Calculations on CuSiSO2 (Pmc21) (at 2 GPa) with HSE06+D3(BJ) (remark: doubtful) yield a computed band gap of 0.66 eV.

Calculations on BiGa₂Al₃As₆ (P3m1) with SOGGA yield a formation energy of -0.17 eV per atom.

With HSE06, we obtain for RuRh₄Ga₅ (P4/mmm) a formation energy of -0.87 eV per atom.

With PBEsol, we obtain for SrTiN₂ (I4̄2d) a formation energy of -1.37 eV per atom.